DFT results

[r2SCAN+rVV10] CsBaPSe4 [P21/m]: electron effective mass along the b axis = 0.49 m₀, electron effective mass at 16° from the c axis = 0.79 m₀, effective mass of electrons at an angle of 16° to the normal of the (100) plane = 1.2 m₀
[r2SCAN+rVV10] monoclinic BeCaCl5K [C2/c]: magnitude of e²qQ/h at the Ca site = 3.49 MHz, highest-frequency Ca NQR line = 0.739 MHz, main component Vzz of the EFG tensor at Be = 0.023 ×10²¹ V/m², Be-site field-gradient asymmetry parameter = 0.81, magnitude of e²qQ/h at the Be site = 0.030 MHz, highest-frequency Be NQR line = 0.017 MHz
[DFT (r2SCAN)] Cu3SeS2 [Cmcm]: main component Vzz of the EFG tensor at Se = -0.79 ×10²¹ V/m², Se-site field-gradient asymmetry parameter = 0.13, main component Vzz of the EFG tensor at S = 20.0 ×10²¹ V/m², S-site field-gradient asymmetry parameter = 0.04, magnitude of e²qQ/h at the S site = 33.5 MHz, highest-frequency S NQR line = 16.8 MHz
[r2SCAN+rVV10] I-copper tungsten sulfide: band gap pressure coefficient = -83.7 meV/GPa, calculated dE_g/d ln V = 2.06 eV, calculated derivative of the smallest direct gap with respect to ln V = 1.43 eV, hydrostatic bulk modulus = 24.6 GPa